Simulation summary

Formula; Space group; System; Functional; Remark; Solute-vacancy binding energy (positive if they attract) [eV]
NiAl intermetallic; #221; Cr diffusing by the vacancy mechanism, on Al's site, paired with a vacancy of Al; PBEsol on r2SCAN geometries; "not checked against measurements; in the lowest pair an atom of Ni has filled the Al vacancy and left its own site empty"; 0.02
zirconium silicide ZrSi2; #63; Sb diffusing by the vacancy mechanism, on Si's site, paired with a vacancy of Si, axes c < a < b; optB86b-vdW on r2SCAN geometries; not checked against measurements; 0.24
OsAl intermetallic; #221; K diffusing by the vacancy mechanism, on Os's site, paired with a vacancy of Os; optB86b-vdW on r2SCAN geometries; not checked against measurements; 0.68
NbSi2; P6222; In migration by the vacancy mechanism, on Si's site, paired with a vacancy of Si; RPBE on r2SCAN geometries; not checked against measurements; 0.28
tungsten carbide WC; #187; Zn diffusing by the vacancy mechanism, on C's site, paired with a vacancy of C; optB86b-vdW on r2SCAN geometries; not checked against measurements; 0.45
titanium silicide TiSi2; #63; Sn diffusing by the vacancy mechanism, on Si's site, paired with a vacancy of Si, axes a < c < b; optB86b-vdW on r2SCAN geometries; not checked against measurements; 0.38
Al3Sc; Pm-3m; Cd migration by the vacancy mechanism, on Al's site, paired with a vacancy of Al; r2SCAN; not checked against measurements; 0.03
iridium oxide IrO2; #136; K diffusing by the vacancy mechanism, on Ir's site, paired with a vacancy of Ir; PBEsol on r2SCAN geometries; "not checked against measurements; a structure wasn't relaxed in its final electronic state; the host rearranges differently round the pair and the lone vacancy"; 0.72
cobalt silicide CoSi2; #225; Pt diffusing by the vacancy mechanism, starting from Pt on Si's site and a vacancy of Si, whose lowest pair has Pt moved to Co's site; r2SCAN; "not checked against measurements; a structure wasn't relaxed in its final electronic state; the host rearranges differently round the pair and the lone vacancy"; 0.99
rhodium silicide RhSi; #62; Li diffusing by the vacancy mechanism, on Si's site, paired with a vacancy of Si, axes b < a < c; r2SCAN; not checked against measurements; 0.20
niobium carbide NbC; #225; Pd diffusing by the vacancy mechanism, on C's site, paired with a vacancy of C; optB86b-vdW on r2SCAN geometries; not checked against measurements; 0.00
AuAl2 intermetallic; #225; Ti diffusing by the vacancy mechanism, on Al's site, paired with a vacancy of Al; optB86b-vdW on r2SCAN geometries; not checked against measurements; 0.04
ruthenium silicide RuSi; #221; In diffusing by the vacancy mechanism, on Si's site, paired with a vacancy of Si; PBEsol on r2SCAN geometries; not checked against measurements; 0.12
Os; #194; La diffusing by the vacancy mechanism, on Os's site, paired with a vacancy of Os; r2SCAN; "not checked against measurements; may not be converged with the cell's size"; 2.82
RhAl intermetallic; #221; Re diffusing by the vacancy mechanism, on Rh's site, paired with a vacancy of Rh; RPBE on r2SCAN geometries; not checked against measurements; -0.07
Ru2Al3 intermetallic; #139; Ir diffusing by the vacancy mechanism, on Ru's site, paired with a vacancy of Ru; optB86b-vdW on r2SCAN geometries; not checked against measurements; 0.08